Sb on the Mo site in MoVSe$_{2}$Te$_{2}$ (space group P3m1) (sublattice concentration 1/4) was studied in hybrid DFT (HSE06), where its density of states within about 0.4 eV of the Fermi level equals 0.244 states/eV per atom, its spin polarisation near the Fermi level equals -15.88 %, its net spin moment of the cell equals 7.014 μB and its largest spin moment on one atom equals 1.631 μB.